DFT results

[r²SCAN] Hf2TiS6 (space group P-31m, trigonal), freestanding sheet, layer count 1 (remark: doubtful: it includes the strain energy of another functional's geometry): ΔE_f = -1.70 eV atom⁻¹
[HSE06] ScAlTa2O8 (space group Cmmm): ΔE_f = -3.14 eV atom⁻¹
[revTPSS] Pd3RuGe4 (space group Pm, monoclinic) (remark: doubtful: it includes the strain energy of another functional's geometry): ΔE_f = -0.48 eV atom⁻¹
[HSE06] Co4MgGe6 (space group I-42m, tetragonal) (remark: doubtful: it includes the strain energy of another functional's geometry): ΔE_f = -0.06 eV atom⁻¹
[r2SCAN+D3(BJ)] Nb2CuSe6 (space group C2/m, monoclinic): ΔE_f = -0.69 eV atom⁻¹
[r²SCAN] BaAg3In (space group I4mm): ΔE_f = -0.25 eV atom⁻¹
[MS2] TlAsP2Se6 (space group P2_1, monoclinic) (remark: doubtful: it includes the strain energy of another functional's geometry): ΔE_f = -0.14 eV atom⁻¹
[PBEsol] GaAl5In2P6Sb2 (space group Cm, monoclinic): ΔE_f = -0.28 eV atom⁻¹